Q: What does HISS give for V_O–H complex near the a-Al2O3/a-In3GaZn2O8 interface (1.3 Å deep in a-Al2O3, measured from interface 1) (remark: one site in one model; includes a wider rearrangement of the stack; not checked against measurements)?
A: The binding energy (positive if bound) relative to a free H atom (charge +1 before and after) is 3.89 eV.

Q: What does r²SCAN give for N replacing O, plus added H, near the interface of an amorphous Al2O3 layer on amorphous InGaZn4O7 (6.4 Å deep in a-InGaZn4O7, measured from interface 1) (remark: one site in one model; includes a wider rearrangement of the stack; its depth differs with its charge; not checked against measurements)?
A: The binding energy (positive if bound) relative to a free H atom (charge +3 before and after) is 3.86 eV.

Task: estimate the HSE06 result for Al replacing Ga, plus added H, near the interface of an amorphous HfO2 layer on amorphous InGa3Zn2O8 (1.1 Å deep in a-InGa3Zn2O8, measured from interface 1) (remark: one site in one model; not checked against measurements).
Answer: binding energy (positive if bound) relative to a free H atom (Fermi level at the VBM of amorphous InGa3Zn2O8) 5.85 eV, binding energy (positive if bound) relative to a free H atom (Fermi level at mid-gap of amorphous InGa3Zn2O8) 4.42 eV and binding energy (positive if bound) relative to a free H atom (Fermi level at the CBM of amorphous InGa3Zn2O8) 2.99 eV

Q: What does HSE06 give for C on O's site with added H near the interface of amorphous SiO2 on amorphous InGaZnO4 (model 2) (1.7 Å deep in a-SiO2, measured from interface 1) (remark: one site in one model; the passivant doesn't stay bonded at the defect; its depth differs with its charge; not checked against measurements)?
A: The binding energy (positive if bound) relative to a free H atom (charge +2 before and after) is 3.29 eV.

Task: estimate the r²SCAN result for substitutional Sn at the In site with added H near the interface between amorphous Al2O3 and bixbyite In2O3(001) (6.6 Å inside the bixbyite In2O3 layer, measured from interface 1) (remark: one site in one model; not checked against measurements).
Answer: binding energy (positive if bound) relative to a free H atom (Fermi level at the VBM of bixbyite In2O3) 3.86 eV, binding energy (positive if bound) relative to a free H atom (Fermi level at mid-gap of bixbyite In2O3) 3.02 eV and binding energy (positive if bound) relative to a free H atom (Fermi level at the CBM of bixbyite In2O3) 2.19 eV

Q: What does HSE06 give for Ge replacing In, plus added H, near the interface of an amorphous HfO2 layer on amorphous In3GaZn2O8 (3.3 Å deep in a-In3GaZn2O8, measured from interface 1) (remark: one site in one model; its depth differs with its charge; not checked against measurements)?
A: The binding energy (positive if bound) relative to a free H atom (Fermi level at the VBM of amorphous In3GaZn2O8) is 4.78 eV, the binding energy (positive if bound) relative to a free H atom (Fermi level at mid-gap of amorphous In3GaZn2O8) is 3.64 eV and the binding energy (positive if bound) relative to a free H atom (Fermi level at the CBM of amorphous In3GaZn2O8) is 2.51 eV.

Task: estimate the r²SCAN result for a Si dangling bond (backed by three O) with added H near the interface of SiO2 on Si(111) (4.8 Å into the amorphous SiO2 from interface 2) (remark: one site in one model; a lower structure may be missing; the same calculation in HSE06 missed its lab check).
Answer: binding energy (positive if bound) relative to a free H atom (charge 0 before and after) 4.29 eV, binding energy (positive if bound) relative to a free H atom (Fermi level at the VBM of Si) 4.29 eV, binding energy (positive if bound) relative to a free H atom (Fermi level at mid-gap of Si) 4.29 eV and binding energy (positive if bound) relative to a free H atom (Fermi level at the CBM of Si) 4.29 eV

Task: estimate the HSE06 result for Cu replacing Ga, plus added H, near the interface of an amorphous Al2O3 layer on amorphous InGaZnO4 (1.9 Å deep in a-InGaZnO4, measured from interface 1) (remark: one site in one model; not checked against measurements).
Answer: binding energy (positive if bound) relative to a free H atom (charge 0 before and after) 4.62 eV and binding energy (positive if bound) relative to a free H atom (Fermi level at mid-gap of amorphous InGaZnO4) 4.62 eV

Q: What does HSE06 give for a Ga vacancy plus added H near the amorphous Al2O3/amorphous InGa3Zn2O8 interface (2.2 Å deep in a-InGa3Zn2O8, measured from interface 1) (remark: one site in one model; not checked against measurements)?
A: The binding energy (positive if bound) relative to a free H atom (charge +2 before and after) is 5.12 eV and the binding energy (positive if bound) relative to a free H atom (Fermi level at the VBM of amorphous InGa3Zn2O8) is 5.12 eV.

Q: What does HSE06+D3(BJ) give for a dangling bond on oxygen bridging two hafnium atoms, with hydrogen introduced, near the interface of an amorphous HfO2 film on a single layer of WSe2 (1.2 Å deep in a-HfO2, measured from interface 2) (remark: one site in one model; a lower structure may be missing; not checked against measurements)?
A: The binding energy (positive if bound) relative to a free H atom (charge 0 before and after) is 5.29 eV, the binding energy (positive if bound) relative to a free H atom (Fermi level at the VBM of monolayer WSe2) is 4.60 eV, the binding energy (positive if bound) relative to a free H atom (Fermi level at mid-gap of monolayer WSe2) is 3.72 eV and the binding energy (positive if bound) relative to a free H atom (Fermi level at the CBM of monolayer WSe2) is 2.85 eV.

Q: What does HISS give for As on Ga's site with added H near the interface of Al2O3 on As-terminated In0.5Ga0.5As(001) (8.3 Å into the In0.5Ga0.5As from interface 1, the upper As-terminated (001) face of In0.5Ga0.5As against Al2O3) (remark: one site in one model; the passivant doesn't stay bonded at the defect; not checked against measurements)?
A: The binding energy (positive if bound) relative to a free H atom (charge +1 before and after) is 2.18 eV, the binding energy (positive if bound) relative to a free H atom (Fermi level at the VBM of In0.5Ga0.5As) is 1.80 eV, the binding energy (positive if bound) relative to a free H atom (Fermi level at mid-gap of In0.5Ga0.5As) is 2.18 eV and the binding energy (positive if bound) relative to a free H atom (Fermi level at the CBM of In0.5Ga0.5As) is 1.99 eV.

Task: estimate the HSE06 result for Mg replacing In, plus added H, near the interface of an amorphous HfO2 layer on amorphous In2O3 (3.0 Å deep in a-In2O3, measured from interface 1) (remark: one site in one model; not checked against measurements).
Answer: binding energy (positive if bound) relative to a free H atom (charge 0 before and after) 5.35 eV and binding energy (positive if bound) relative to a free H atom (Fermi level at the CBM of amorphous In2O3) 4.14 eV

Q: What does HSE06 give for N on O's site with added H near the interface of amorphous HfO2 on amorphous InGaZn4O7 (6.7 Å into the amorphous InGaZn4O7 from interface 1) (remark: one site in one model; includes a wider rearrangement of the stack; the passivant doesn't stay bonded at the defect; its depth differs with its charge; not checked against measurements)?
A: The binding energy (positive if bound) relative to a free H atom (charge +3 before and after) is 4.10 eV, the binding energy (positive if bound) relative to a free H atom (charge +2 before and after) is 3.84 eV, the binding energy (positive if bound) relative to a free H atom (Fermi level at the VBM of amorphous InGaZn4O7) is 5.30 eV and the binding energy (positive if bound) relative to a free H atom (Fermi level at mid-gap of amorphous InGaZn4O7) is 4.10 eV.

Q: What does HSE06 give for an O vacancy with added H near the interface of Al2O3 on GaN(0001) (0.8 Å into the amorphous Al2O3 from interface 1, the Ga face, (0001), of GaN against Al2O3) (remark: one site in one model; not checked against measurements)?
A: The binding energy (positive if bound) relative to a free H atom (charge +1 before and after) is 3.56 eV and the binding energy (positive if bound) relative to a free H atom (Fermi level at the CBM of GaN) is 2.17 eV.

Task: estimate the r²SCAN result for an O vacancy complexed with added hydrogen near the interface of an Al2O3 film with its Si(001) substrate (0.2 Å into the amorphous Al2O3 from interface 1, the upper (001) face of Si against Al2O3) (remark: one site in one model; its depth differs with its charge; not checked against measurements).
Answer: binding energy (positive if bound) relative to a free H atom (Fermi level at the CBM of Si) 1.80 eV

Task: estimate the HSE06 result for a complex of added H and an N dangling bond (two Si nearest neighbors) in the vicinity of the Si3N4/Si(001) interface (4.2 Å deep in a-Si3N4, measured from interface 2) (remark: one site in one model; a lower structure may be missing; not checked against measurements).
Answer: binding energy (positive if bound) relative to a free H atom (charge 0 before and after) 4.98 eV, binding energy (positive if bound) relative to a free H atom (Fermi level at the VBM of Si) 4.48 eV, binding energy (positive if bound) relative to a free H atom (Fermi level at mid-gap of Si) 3.92 eV and binding energy (positive if bound) relative to a free H atom (Fermi level at the CBM of Si) 3.36 eV